DFT results

Task: estimate the PBEsol on r²SCAN geometries result for the model's 15 W atoms bonded to ten W and one O in the electrode in a stack of W(110)/a-HfO$_2$/W(110) (remark: atoms' shifts narrowly missed their lab check; one small model of the interface; the stack has a lower, rebuilt form).
Answer: mean initial-state W 4f binding energy shift relative to the electrode-interior average 0.10 eV, lowest W 4f binding energy shift without final-state screening, with zero at the mean line in the electrode interior -0.18 eV and max. initial-state W 4f BE shift vs. the mean BE inside the electrode 0.53 eV